With rVV10, we obtain for Kr (krypton) (P6₃/mmc, hexagonal) (+2% uniaxial deformation along [11̄00]) a minimum optical phonon frequency ω_min at the Γ point (imaginary modes negative) of 30.48 1/cm.
With PBEsol, we obtain for TiCo₂Sn (P4/mmm, tetragonal) (biaxial ε∥ = +0.5%, (001) plane) a minimum optical phonon frequency ω_min at the Γ point (imaginary modes negative) of 136.6 1/cm.
Calculations on UHg2 (P6/mmm) (+3.6% biaxial strain in the (0001) plane, other dimensions held) with PBEsol yield a minimum optical phonon frequency ω_min at the Γ point (imaginary modes negative) of 46.71 1/cm.
With SevenNet-l3i5 (machine-learned potential), we obtain for Pd₆IrPt (P4/mmm, tetragonal) a minimum optical phonon frequency ω_min at the Γ point (imaginary modes negative) of 87.46 1/cm.
Calculations on Pd₆CuAl₂ (Fmmm, orthorhombic) with MACE-MPA-0 (machine-learned potential) yield a minimum optical phonon frequency ω_min at the Γ point (imaginary modes negative) of 87.51 1/cm.
Calculations on LaPd₆Pb (P4/mmm, tetragonal) with PBEsol yield a minimum optical phonon frequency ω_min at the Γ point (imaginary modes negative) of 77.87 1/cm.
With PBEsol, we obtain for Al4SbAs3 (Amm2) a minimum optical phonon frequency ω_min at the Γ point (imaginary modes negative) of 52.72 1/cm.
Calculations on C₂H₁₂F₆N₆Ti (C2/m, monoclinic) (at 4 GPa) with HSE06+D3(BJ) yield a minimum optical phonon frequency ω_min at the Γ point (imaginary modes negative) of 44.39 1/cm.
With PET-MAD-S 1.6 (machine-learned potential), we obtain for MgScRhPt (F4̄3m, cubic) a minimum optical phonon frequency ω_min at the Γ point (imaginary modes negative) of 131.4 1/cm.
With r²SCAN, we obtain for InAl₂ (P3̄m1, trigonal) (biaxial ε∥ = -2%, (0001) plane) a minimum optical phonon frequency ω_min at the Γ point (imaginary modes negative) of 43.85 1/cm.
Calculations on β-indium(II) selenide (uniaxial ε_[0001] = +2%, ε⊥ = 0) with rVV10 yield a minimum optical phonon frequency ω_min at the Γ point (imaginary modes negative) of 13.43 1/cm.
With PBEsol+D3, we obtain for Na₂InBO₄ (I4̄, tetragonal) a minimum optical phonon frequency ω_min at the Γ point (imaginary modes negative) of 134.3 1/cm.
Calculations on Co₈Ga (I4/mmm, tetragonal) with MACE-MPA-0 (machine-learned potential) yield a minimum optical phonon frequency ω_min at the Γ point (imaginary modes negative) of 138.5 1/cm.
Calculations on FrK₂AgAu₂As₂ (C2/m, monoclinic) with PET-MAD-S 1.6+D3(BJ) (machine-learned potential) yield a minimum optical phonon frequency ω_min at the Γ point (imaginary modes negative) of 41.47 1/cm.
Calculations on LiZr₄TiGe₄ (P4/m, tetragonal) with SevenNet-l3i5 (machine-learned potential) yield a minimum optical phonon frequency ω_min at the Γ point (imaginary modes negative) of 85.00 1/cm.
Calculations on ZrCu4Zn (F-43m) with PBEsol yield a minimum optical phonon frequency ω_min at the Γ point (imaginary modes negative) of 99.40 1/cm.
Calculations on SiS₂ (silicon(IV) sulfide) (P2₁/c, monoclinic) (in the unit cell of GeS₂) with r2SCAN+rVV10 yield a minimum optical phonon frequency ω_min at the Γ point (imaginary modes negative) of 19.42 1/cm.
With MACE-MPA-0 (machine-learned potential), we obtain for Co₅Au (Cmmm, orthorhombic) a minimum optical phonon frequency ω_min at the Γ point (imaginary modes negative) of 94.70 1/cm.
Calculations on BaMn₂F₆ (P3̄1m, trigonal) with PBEsol yield a minimum optical phonon frequency ω_min at the Γ point (imaginary modes negative) of 60.53 1/cm.
With PBEsol, we obtain for Ba₃Bi₂ (R3̄c, rhombohedral) a minimum optical phonon frequency ω_min at the Γ point (imaginary modes negative) of 38.74 1/cm.
Calculations on Ba₂SrCdTe₄ (P2/m, monoclinic) with PBEsol yield a minimum optical phonon frequency ω_min at the Γ point (imaginary modes negative) of 11.18 1/cm.
With PET-OMat-S (machine-learned potential), we obtain for Ti6CoPt (I4/mmm) a minimum optical phonon frequency ω_min at the Γ point (imaginary modes negative) of 98.43 1/cm.
Calculations on Ca₄Pd₄AlCd (Pmmm, orthorhombic) with PET-OMat-S (machine-learned potential) yield a minimum optical phonon frequency ω_min at the Γ point (imaginary modes negative) of 51.04 1/cm.
With MACE-MPA-0 (machine-learned potential), we obtain for LiIr2AgO6 (R3) a minimum optical phonon frequency ω_min at the Γ point (imaginary modes negative) of 72.93 1/cm.